Simulation summary

We ran HSE06 on S at the O position neighboring W at the Hf position (S_{O}–W_{Hf}) in monoclinic hafnium oxide [P2₁/c] (charge -1, spin 3/2, on the O site with 3 Hf at a mean 2.08 Å, about C1 symmetry, nucleus: O with 1 W at 2.08 Å and 3 Hf at 2.08 to 2.19 Å, 2.08 Å from the atom with the most spin) and found that its smallest-magnitude principal value of the ¹⁷O hyperfine tensor is -1.82 MHz, its intermediate-magnitude principal value of the ¹⁷O hyperfine tensor is 2.89 MHz, its ¹⁷O HFC principal value A_ii (greatest in magnitude) is -3.62 MHz and its core contribution to the ¹⁷O Fermi contact term is 2.19 MHz.
When Ca on Al's site next to F on O's site in alpha-Al2O3 [R-3c] (charge +1, spin 1/2, about C1 symmetry, nucleus: O with 3 Al at 1.86 to 1.95 Å, 1 O at 2.12 Å and 1 Ca at 2.13 Å, 2.12 Å from the atom with the most spin) is calculated with HSE06, the smallest-magnitude principal value of the ¹⁷O hyperfine tensor is 1.75 MHz, the intermediate-magnitude principal value of the ¹⁷O hyperfine tensor is 2.30 MHz, the ¹⁷O HFC principal value A_ii (greatest in magnitude) is -213 MHz and the core contribution to the ¹⁷O Fermi contact term is 59.8 MHz.
When W on Zr's site in monoclinic ZrO2 [P21/c] (charge -1, spin 3/2, about C1 symmetry, nucleus: O with 2 Zr at 2.03 to 2.08 Å and 1 W at 2.06 Å, 2.06 Å from the atom with the most spin) is calculated with HSE06, the smallest-magnitude principal value of the ¹⁷O hyperfine tensor is -1.18 MHz, the intermediate-magnitude principal value of the ¹⁷O hyperfine tensor is -2.93 MHz, the ¹⁷O HFC principal value A_ii (greatest in magnitude) is 3.42 MHz and the core contribution to the ¹⁷O Fermi contact term is 1.24 MHz.